DFT results

TlHoSe2 (R-3m)
functional: a thermal average over PBEsol's bands (fitted to HSE06's)
electrons' conductivity mass on HSE06's bands: 0.846 mₑ

wurtzite AlSb, carriers: electrons
functional: a thermal average over PBEsol's bands (fitted to HSE06's, with spin-orbit coupling)
electrons' conductivity mass on HSE06's bands: 0.294 mₑ